[optB88-vdW//rev-vdW-DF2] POF3(ads) on Co(0001) (remark: the same calculation in rev-vdW-DF2 missed its lab check on binding energies; some starts fell apart, so it may be short-lived): harmonic free energy of adsorption at 10 Pa and 200 °C = 0.74 eV, harmonic free energy of adsorption at 10 Pa and 300 °C = 0.97 eV, harmonic free energy of adsorption at 10 Pa and 400 °C = 1.19 eV
[ωB97M-V//ωB97X-D3(BJ)] gas-phase dissociation InMe(NMe3) → In(NMe3) + CH3 (remark: not checked against measurements): bond dissociation energy (BDE) at 0 K = 2.35 eV